When K2Cu2ClF5 (P4/mbm) is calculated with r²SCAN+rVV10, the theoretical band gap is 1.2 eV. We ran an optimally tuned hybrid with spin-orbit coupling on ordered Ba0.5Sr0.5Au2O2 (#119) and found that its theoretical band gap is 2.2 eV. We ran HSE06 hybrid DFT on Be2MgH6 (#12) and found that its theoretical band gap is 3.4 eV. We ran GGA-PBE on ThAsTe (P4/nmm) and found that its theoretical band gap is 0.0 eV. We ran HSE06 hybrid DFT on SnHgNa2Se4 (#82) and found that its theoretical band gap is 2.0 eV. When RuLaBa2O6 (#4) is calculated with r2SCAN meta-GGA, the theoretical band gap is 1.7 eV. When NaFeAsO5H (#9) is calculated with r²SCAN+U, the theoretical band gap is 3.0 eV. When TiVB2O6 (#148) is calculated with r2SCAN meta-GGA, the theoretical band gap is 0.1 eV.